Calculated properties

[harmonic transition-state theory on RPBE//rev-vdW-DF2] reaction SiH3CH3* → CH3* + SiH3* on Si-terminated MnP-type RhSi(011) (axes b < a < c) precovered with 8.8 CH3 per nm², simulation cell of 1.58 nm² in the surface plane (remark: the layer has a lower arrangement that the search missed; counts from the reactant's rearranged layer; the top may be too high, as its layer is in a higher form than the reactant's; the search may have missed a lower arrangement of the layer; only an estimate, as no saddle converged): log₁₀ of the reaction probability per gas-surface collision at 300 °C, without blocking by the layer = -42.4
[rev-vdW-DF2//r2SCAN+rVV10] hydroxylated β-Ga2O3(010), with 5.8 terminal OH and 5.8 bridging OH per nm², etch step *Ga + *OH + HF(g) + HF(g) → *Ga-F + HF(g) + H2O(g) (HF turning OH into H2O, with a second HF as the proton's relay), 1.37 nm² cell (remark: not checked against measurements; a higher saddle may lie on the way; the saddle covers only a later part of the step; the saddle covers only part of the step): backward activation energy E_a,b (adsorbed products as reference) = 0.38 eV
[hybrid DFT (HSE06)] interstitial O near the interface of amorphous HfO2 on amorphous InGaZnO4, 6.1 Å into the amorphous InGaZnO4 from interface 1, bonded to 1 In + 1 O + 1 Zn at charge 0, bonded to 3 Ga + 1 In at charge -2 (remark: one site in one model): net spin polarization N↑ − N↓ in charge state -1 = 1 Bohr magnetons, O–Ga bond length, the shortest bond of the O atom, in charge state -1 = 1.908 Å, q_IAO(O), charge state -1 = -0.54 e, highest Hirshfeld atomic spin density, on O, q = -1 = 0.68 Bohr magnetons
[HISS] O-vacancy defect near the interface of an amorphous ZrO2 film on amorphous SiO2, d = 4.0 Å into a-ZrO2 from interface 2, 3 Zr nearest neighbors, E_F − E_V(a-ZrO2) = 0, O2-molecule chemical potential (remark: one site in one model; not checked against measurements): formation energy of the +1 charge state = 2.28 eV, formation energy of the 0 charge state = 6.40 eV, formation energy of the -1 charge state = 11.84 eV
[PBEsol on rescaled r2SCAN geometries] Mo (space group Im-3m), Cu-Cl pair (Cu on Mo's site and Cl on Mo's site), 108-site supercell (remark: the same calculation in r2SCAN missed its lab check on indium's pairs in Cu and Ag): binding energy of the lowest-energy configuration found (positive = attractive) = 0.394 eV
[PBE0-D3(BJ)//ωB97X-D3(BJ)] gas-phase ion-pair formation e⁻ + ScCl2(NHtBu) → ScCl(NHtBu)⁺ + Cl⁻ + e⁻ (remark: not checked against measurements): thermochemical reaction threshold ΔE(0 K) = 7.51 eV
[DFT (r2SCAN)] TiSi2 (space group Fddd), free-standing (111) slab, 0.87 nm thick,, shortest axis a, longest axis c, slab of 14 atomic planes terminated by Si on both sides, cut 0.28 Å above the next Si plane, top face carrying an ordered N layer at 4.4 atoms nm⁻², at 300 K with current in the [1-10] direction (remark: not checked against measurements; for the clean film: partly reconstructed from the ideal cut): ballistic conductance normalised by that of the bare film for the same transport direction = 0.932
[DFT (r2SCAN)] amorphous Ga-Zn oxide (Ga:Zn = 5:1), O atom (bonded to 3 Ga; 3.83 Å from the defect) at an O vacancy (charge +2; the missing O was bonded to 3 Ga; nearest metals Ga at 2.0 Å, Ga at 2.1 Å, Ga at 2.7 Å, Ga at 2.7 Å and Zn at 3.2 Å) (remark: not checked against measurements; a learned potential made the glass; without the cell's charged background, about 0.2 eV higher per unit of positive charge; with the core hole its sign may differ): O 1s binding energy shift in the initial-state approximation, relative to the O mean in the pristine film = 0.08 eV, defect-induced initial-state shift in the O 1s binding energy of the same atom = 0.18 eV
[HSE06 on r2SCAN geometries] amorphous multicomponent oxide with In, Ga and Zn cations in a mole ratio of 3:1:1, Ga atom (bonded to 5 O at 1.85 to 2.23 Å), pristine structure from quench run 7 (remark: such values missed their lab check; a learned potential made the glass): C_Q(⁷¹Ga) = 13.8 MHz
[ωB97M-V//ωB97X-D3(BJ)] the gas-phase dissociation PMe2(OiPr) → PMe(OiPr) + CH3 (remark: not checked against measurements): bond dissociation energy at 0 K = 3.05 eV
[HSE06 on r2SCAN geometries] amorphous multicomponent oxide with In, Ga and Zn cations in a mole ratio of 1:1:4, O atom (neighbours Ga at 1.83 Å (which has 4 O), Zn at 1.99 Å (4 O), In at 2.08 Å (3 O); 3.24 Å from the defect) at an O vacancy holding one H (charge 0; as H on metal; the missing O was bonded to 1 Ga and 2 Zn; nearest metals Ga at 1.9 Å, Zn at 2.0 Å, Zn at 2.3 Å, In at 2.8 Å and Zn at 3.5 Å) (remark: a learned potential made the glass; it may ionize in a larger cell; this form is never the stable one in HSE06): s-like net spin within the atom's PAW radius = 0.009 electrons, l = 1 projected spin population in the atom's PAW augmentation sphere = 0.062 electrons
[DFT (r2SCAN)] amorphous InZnO_x (In/Zn = 1/5), In atom (bonded to 6 O; 3.59 Å from the defect) at an O vacancy (charge 0; the missing O was bonded to 4 Zn; nearest metals Zn at 1.7 Å, Zn at 1.7 Å, Zn at 1.8 Å, Zn at 2.4 Å and Zn at 3.2 Å) (remark: not checked against measurements; a learned potential made the glass; with the core hole its sign may differ): In 1s binding energy shift in the initial-state approximation, relative to the In mean in the pristine film = -0.45 eV, defect-induced initial-state shift in the In 1s binding energy of the same atom = 0.09 eV
[HSE06-D3(BJ)//r2SCAN+rVV10 with a CCSD(T) cluster correction] amorphous SiO2 with a surface concentration of 1.4 free –OH sites/nm², etch step (*O)3SiF + HF(g) + NH3(g) → (*O)2SiF2 + *OH + NH3(g) (HF breaking the Si-O back bond, with NH3 as the proton's relay), Si site with initial bond lengths Si-F 1.58 Å and Si-O 1.63, 1.63, 1.65 Å, breaking the 1.65 Å bond, 1.45 nm² cell (remark: r2SCAN+rVV10 missed its lab check on barriers; a barrierless path may exist; a higher saddle may lie on the way; one patch of a glass that a learned potential made; one site of one small amorphous model; the saddle covers only a later part of the step; the surface is metastable, as it has a lower form): activation energy relative to the start of the reaction path = 0.13 eV, E_TS (relative to separated reactants) = -1.14 eV, max(E_later − E_earlier) over all pairs of states on the reaction pathway, desorption included = 0.53 eV
[DFT (r2SCAN)] amorphous InZnO_x (In/Zn = 5/1), O atom (bonded to 3 In and 1 Zn; 3.64 Å from the defect) at interstitial H (charge +1; as a hydroxyl; nearest metals Zn at 2.3 Å, In at 2.4 Å, In at 2.4 Å, In at 2.6 Å and In at 3.7 Å) (remark: not checked against measurements; a learned potential made the glass; without the cell's charged background, about 0.2 eV higher per unit of positive charge; with the core hole its sign may differ): O 1s binding energy shift in the initial-state approximation, relative to the O mean in the pristine film = 0.38 eV, defect-induced initial-state shift in the O 1s binding energy of the same atom = 0.04 eV
[hybrid DFT (HSE06)] ordered PbZr0.5Ti0.5O3 (space group R3m), Fe-for-Pb substitution (Fe_{Pb}), at the 3a Wyckoff position with 9 O nearest neighbours, average distance 2.77 Å: shortest Fe–O separation, defect charge 0 = 2.01 Å, displacement of Fe from the lattice site in charge state 0 = 1.19 Å, shortest Fe–O separation, defect charge -1 = 1.97 Å, displacement of Fe from the lattice site in charge state -1 = 1.28 Å, shortest Fe–O separation, defect charge -2 = 2.01 Å, displacement of Fe from the lattice site in charge state -2 = 1.26 Å
[DFT (r2SCAN)] amorphous multicomponent oxide with In, Ga and Zn cations in a mole ratio of 2:1:2, O atom (bonded to 3 In and 1 Zn at 1.96 to 2.19 Å), pristine structure from quench run 6 (remark: such values missed their lab check; a learned potential made the glass): ¹⁷O QCC (C_Q) = 1.97 MHz, quadrupolar asymmetry = 0.74
[PBEsol on r2SCAN+rVV10 geometries] orthorhombic (Pca2_1) ZrO2(001) ferroelectric capacitor with Mo-terminated MoN(0001) electrodes at zero bias, t_FE = 8 cation layers, MoN (NiAs type) strained to the FE, abrupt interfaces, single domain, P referenced to Fm-3m fluorite (remark: the same calculation in HSE06 missed its lab check; the electrode is strained by up to 7.6%): electron SBH at the interface on the tail side of the polarization vector = 0.88 eV, Schottky barrier for electrons Φ_Bn (P toward the contact) = 1.76 eV, p-type SBH (polarization away from the interface) = 2.96 eV, hole Schottky barrier height with polarization pointing toward the interface = 2.08 eV
[r2SCAN ΔSCF on r2SCAN+rVV10 geometries] pristine (-111) facet of m-ZrO2, Si atom (bonded to 4 H, and to O of the surface) of intact adsorbed SiH4, surface coverage 0.75 nm⁻² (remark: its lab check passed, but had no case like this; at best metastable, as a reacted form is lower): Si 2p3/2 core ionization energy (relative to the vacuum level of the surface with no adsorbate, calibrated using one experimental peak) = 105.56 eV
[DFT (r2SCAN)] Fd-3m diamond containing 2.8×10²¹ cm⁻³ of substitutional Te (1.56% of all C sites), periodic dopant array, charge state q = 0, cell fixed to the undoped r2SCAN lattice, local symmetry 3m, no SOC (remark: not checked against measurements; another form is close in energy, and other methods may prefer it): shift of the lowest VBM sublevel (doped − undoped) = 0.071 eV, spectral weight in the lowest-energy level arising from valence band edge splitting = 60 %, energy of the second-lowest VBM-derived level in the doped crystal relative to the undoped VBM = 0.122 eV, share of the valence-band-edge spectral weight in the second-lowest split level = 30 %
[HSE06 on r2SCAN+rVV10 geometries] HfO2 (polar orthorhombic Pca2₁) doped with Sr on 3.12% of the cation sublattice and charge-balanced by vacancies on 1.56% of O sites, film orientation (001), +2% biaxial strain, single quasi-random Hf31SrO63 supercell, lowest unconstrained path located for switching 32 formula units (remark: not checked against measurements; the path passes a structure below both polar states; its saddle is one of uniform reversal): polarization reversal barrier = 13.4 meV per formula unit
[LAK on r2SCAN geometries] amorphous InZnO_x (In/Zn = 1/1), O atom (bonded to 2 In and 2 Zn; 3.78 Å from the defect) at interstitial H (charge -1; as a hydroxyl; nearest metals In at 2.5 Å, In at 2.7 Å, In at 2.8 Å, In at 2.8 Å and In at 3.1 Å) (remark: such values missed their lab check; a learned potential made the glass; it may ionize in a larger cell; metals trap two of the electrons, and in HSE06 such forms are almost never as stable as charge +1): ¹⁷O QCC (C_Q) = 1.87 MHz
[BEEF-vdW on rescaled rev-vdW-DF2 geometries] zirconium incorporated at one Si lattice site 2.7 Å beneath the IrSi(011) surface (Si-terminated), shortest axis b, longest axis c (remark: the same calculation in rev-vdW-DF2 missed its lab check on pure metals; a whole plane shifted sideways, so it may depend on the slab's size): E_sub (Zr replacing Si, solid Zr and Si as references) = 0.08 eV
[r2SCAN on r2SCAN+rVV10 geometries] clean α-Al2O3(0001) surface, intact adsorbed Ta(NtBu)(NEt2)3, surface coverage 0.73 nm⁻² (remark: partly dissociated, with a bond stretched by over 18%): adsorption-induced vacuum level shift ΔE_vac (relative to the surface without adsorbate) = -0.80 eV
[harmonic transition-state theory on optB88-vdW//rev-vdW-DF2] fragmentation of surface-bound CHCHCCHCHCHC into CHCCHCHCHC and CH adsorbates on NiSi(010) (Ni and Si in the terminating layer, unit cell edges b < a < c) (remark: the same calculation in rev-vdW-DF2 missed its lab check on barriers; the surface itself rearranges; the barrier may be too low, as DFT didn't follow the whole path): log10 of the forward rate coefficient in s⁻¹ at 200 °C = 0.3, log10 of the forward rate coefficient in s⁻¹ at 300 °C = 2.6, log10 of the forward rate coefficient in s⁻¹ at 400 °C = 4.2, log10 of the reverse rate constant in s⁻¹ at 300 °C, per site at unit coverages = 5.0
[RPBE ΔSCF on r2SCAN+rVV10 geometries] clean TiN(100), surface Ti atom (bonded to 5 N, and to N of the adsorbate; level with the adsorbate-free surface's top heavy atom; one of 3 alike) beside the adsorbed product of the step W(NtBu)2(NMe2)2 → W(NtBu)2(NMe2)* + NMe2*, surface coverage 0.86 nm⁻² (remark: its lab check passed, but had no case like this; the product may have lower forms): ΔE_B(Ti 2p3/2) relative to the substrate line = 0.18 eV
[rev-vdW-DF2] reaction Cu(acac)2* → Cu(acac)* + acac* on Al/Cu-terminated η2-CuAl(001) (axes b < c < a), acac: acetylacetonate (remark: this method missed its lab check; it probably has a faster way to split): activation energy from the adsorbed reactant = 0.30 eV, transition-state energy referenced to the vapor-phase reactant = -4.11 eV
[HSE06 ΔSCF on r2SCAN+rVV10 geometries] clean AlN(10-10), O atom (bonded to C, and to Al of the surface; O-C 1.19 Å, O-surface Al 1.97 Å) of intact adsorbed CoCp(CO)2, surface coverage 1.08 nm⁻² (remark: its lab check passed, but had no case like this): O 1s core ionization energy (relative to the vacuum level of the surface with no adsorbate, calibrated using one experimental peak) = 538.54 eV
[hybrid DFT (HSE06)] oxygen vacancy in amorphous gallium–zinc oxide (Ga:Zn atomic ratio 1:2), E_F at the CBM, referenced to ½O2 (remark: a learned potential made the glass; not checked against measurements): σ(E_f) over sites, q = +2 = 0.60 eV
[r2SCAN+rVV10 on rescaled rev-vdW-DF2 geometries] Sc in place of one Cu atom in the top plane of the Cu(111) surface (remark: the same calculation in rev-vdW-DF2 missed its lab check on pure metals): E_sub (Sc replacing Cu, solid Sc and Cu as references) = -0.70 eV, impurity segregation energy, E(this site) − E(same site type 4.1 Å deep) = -0.70 eV
[HSE06 on r2SCAN geometries] amorphous InGaO_x (In/Ga = 1/1), In atom (bonded to 5 O; 3.62 Å from the defect) at interstitial H (charge +1; as a hydroxyl; nearest metals Ga at 2.5 Å, In at 2.6 Å, Ga at 2.6 Å, Ga at 2.7 Å and In at 2.8 Å) (remark: such values missed their lab check, which had only other elements; a learned potential made the glass; includes a lasting rearrangement of the glass): ¹¹⁵In quadrupole coupling C_Q (eQV_zz/h) = 183 MHz
[r2SCAN-D4/SMD//B3LYP-D4] attack by H2O2, with retention of its O–O bond, that ruptures the Nb–O bond of a NbO(OH)2-ONbO(OH)2 cluster representing Nb2O5 in aqueous medium, 1 M etchant, 3 more waters treated explicitly, bond from the metal to the incoming group forms first (remark: this method missed its lab check; includes the metal's uptake of water; the metal may hold too few waters; forms with a further bridge, which can be much lower, were left out): ΔG(separated reactants → reactant complex) at 25 °C = -26.4 kJ mol⁻¹, second-intermediate free energy referenced to the free reactants (bond not yet broken, entering group other than water bonded to the metal, 25 °C) = -30.0 kJ mol⁻¹, relative Gibbs energy of the third transition state (hydrogen transfer, 25 °C, separated reactants = 0) = -32.3 kJ mol⁻¹
[rev-vdW-DF2] an adlayer of atomic Cl on Rh(100), 1.16 nm² cell (remark: lies above a mixture of thinner and denser layers in rev-vdW-DF2): integral formation energy per adsorbate at 11.2 nm⁻², referred to gaseous Cl2 = -1.53 eV